DFT results

Within DFT-PBEsol, neutral Cuᵢ in CaCu₂Mg₂ (space group No. 139) (calculated in a cell of 25 atoms) is found to have a density of electronic states g(E) within roughly 0.4 eV on either side of the Fermi level of 0.469 states/eV per atom.
The (001) surface of K2IrBr6 (space group C2/m) (17.8 Å film) was studied in DFT (LDA), where its density of electronic states g(E) within roughly 0.2 eV on either side of the Fermi level equals 0.926 states/eV per atom, its spin polarization near the Fermi level equals -16.54 % and its largest local spin magnetic moment μ_spin equals 0.337 μB.
Within DFT (r2SCAN), Cd₃HgS₂SeTe (space group No. 38) is found to have a crystallographic density D_x of 5.830 g/cc, an average nearest-neighbor distance of 2.611 Å, a unit-cell parameter a of 4.344 Å, a lattice constant b of 8.675 Å, a c-axis length of 12.22 Å and an average bond length from Cd to its 4 closest atoms of 2.655 Å.
Within r²SCAN+D3(BJ)-ATM, Na2CdTiO4 (space group I-4) is found to have an orientationally averaged effective hole mass (harmonic average) of 2.856 m₀.